formula  space group  functional  remark  highest phonon wavenumber at q = 0 (without LO–TO splitting) [cm-1]
Co5 Fe2 Mn1 Pt2  P4/mmm, #123  MACE-MPA-0 (machine-learned potential)  without LO-TO splitting  232